Computed values

Crystal, Space group, System, Theory, Remark, Result
gaseous IBr, -, name: iodine monobromide, binary-encounter-Bethe (BEB) theory on G0W0 levels//ωB97X-D3(BJ), not checked against measurements, electron energy at the ionization cross section maximum 56 eV
CaF2 surface with (111) orientation, -, "ligand transfer F* + BCl3 → Cl* + BFCl2, which hands Cl to a top Ca atom (originally bonded to 7 F), 1.52 nm² surface cell", r2SCAN+rVV10, this method missed its lab check on barriers; a lower path may exist; a more strongly bound state lies off this path; the saddle may be that of another motion, overall barrier including desorption (largest rise from any state to a later one) 0.56 eV
β-Ga2O3, C2/m, "Li on Ga's site, charge +1, spin 3/2, on the Ga site with 4 O at a mean 1.84 Å, about Cs symmetry, nucleus: O with 3 Ga at 1.85 to 2.01 Å, 4.91 Å from the atom with the most spin, mean of 2 alike", r2SCAN on HSE06 geometries, the ground state is unsure, oxygen-17 quadrupole coupling constant (QCC) 2.46 MHz; integrated spin magnetization in the atom's Voronoi volume 0.175 electrons
c-silicon, -, "(Au_{Si}–In_{Si}) defect complex, charge -1, spin 1/2, about Cs symmetry, nucleus: Au with 3 Si at 2.35 to 2.39 Å and 1 In at 2.74 Å, part of the defect, 2.38 Å from the atom with the most spin", DD-PBE0 on HSE06 geometries, "transition-metal guests' couplings missed their lab check; the orbital term is left out, and may be large", ¹⁹⁷Au isotropic hyperfine coupling constant -26.8 MHz; ¹⁹⁷Au anisotropic hyperfine coupling b (A∥ = a + 2b) 17.3 MHz